DFT results

[PBEsol on HSE06 geometries] baddeleyite-type HfO₂, Br_O defect, charge 0, spin 1/2, on the O site with 3 Hf at a mean 2.08 Å, about C1 symmetry, nucleus: Hf with 7 O at 2.04 to 2.23 Å, 3.24 Å from the atom with the most spin (remark: hardly checked against measurements for such a metal; the orbital term is left out, and may be large; the isotropic part lacks core polarization): isotropic ¹⁷⁷Hf hyperfine coupling a = 7.42 MHz, axial ¹⁷⁷Hf hyperfine coupling b (A∥ = a + 2b) = -0.78 MHz